Simulation summary

PBEsol, at 300 K with vibrations gives Zr$_3$ScAs$_4$ [No. 123] a finite-temperature volume V at 300 K (DFT-PBEsol, vibrations included) of 19.88 Å³ per atom.

DFT-r2SCAN predicts that BiPdCs$_2$As [No. 11] has a net magnetic moment μ of 0.00 μ_B/atom.

r²SCANh predicts that AlSrGeH [No. 156] has a mean atomic volume of 19.4 Å³ per atom.

DFT-r2SCAN gives K2TcBr6 [Fm-3m] a calculated energy band gap of 1.79 eV.